{"compound": "AgAuBr4", "space_group": "C2/c", "method": "r2SCAN+rVV10", "valence band DOS mass [m_0]": 1.4, "valence band effective density of states Nv at 300 K [cm⁻³]": 4.3e+19, "energy spacing of the two uppermost valence bands [eV]": 0.10}
{"compound": "SnH5C2PO3", "space_group": "Cc", "method": "r2SCAN+rVV10", "valence band DOS mass [m_0]": 9.2, "valence band effective density of states Nv at 300 K [cm⁻³]": 7e+20, "energy spacing of the two uppermost valence bands [eV]": 0.00}
{"compound": "Ag2PtBr8", "space_group": "C2/m", "method": "r2SCAN+rVV10", "valence band DOS mass [m_0]": 4.4, "valence band effective density of states Nv at 300 K [cm⁻³]": 2.3e+20, "energy spacing of the two uppermost valence bands [eV]": 0.00}
{"compound": "UTiCl6", "space_group": "C2/m", "method": "r2SCAN+U+rVV10", "valence band DOS mass [m_0]": 4.9, "valence band effective density of states Nv at 300 K [cm⁻³]": 2.7e+20, "separation of the two highest valence bands in the VBM spin channel [eV]": 0.00}